MPB, on r²SCAN with the gap of HSE06 run on Ag3CuZn4Ge2Si2Te12 (P1) finished: min. pitch of two adjacent waveguides operating at 1550 nm = 1194 nm
r2SCAN run on GdScRuB6 (Pbam) finished: modulus of rigidity = 209 GPa, modulus of elasticity = 476 GPa